Computed values

1. GaIn2Sb3 [Imm2, #44]: PET-OMat-S (machine-learned potential) (remark: without LO-TO splitting) highest zone-center phonon frequency 191 cm⁻¹
2. orthorhombic ruthenium diboride, neutral B vacancy (V_B), 24-atom cell, B-rich growth conditions: GGA-PBEsol formation energy 1.29 eV